DFT results

compound; case; theory; remark; result
bare ruthenium(0001); "tetrakis(ethylmethylamido)hafnium adsorbed on a full inhibitor layer of ethanol (bound by EtOH → C2H5O* + ½ H2; 5.7 per nm²), 1.57 nm² cell"; optB88-vdW//r2SCAN+rVV10; not checked against measurements; molecular adsorption energy (negative if bound) -0.94 eV
gaseous GeCl; name: chlorogermylidyne radical; binary-encounter-Bethe (BEB) theory on Hartree-Fock orbitals with an ωB97M-V threshold; -; total electron-impact ionization cross section at the peak 7.29 Å²
the gas-phase reaction SiCl4(py) → SiCl4 + pyridine; py: pyridine; r2SCAN-D4//PBE0-D3(BJ); "not checked against measurements; a ligand is only loosely held"; BDE_298 11.0 kJ/mol
interstitial O2 molecule in amorphous In-Ga-Zn oxide (In:Ga:Zn = 5:1:3); at a site beside a void where it rests at charge 0 as a triplet O2 molecule, with O bonded to no metal, and O bonded to no metal; r2SCAN; "a learned potential made the glass; not checked against measurements, and a related check on crystals missed; one site in one model"; (0/-) acceptor level below the conduction band 0.19 eV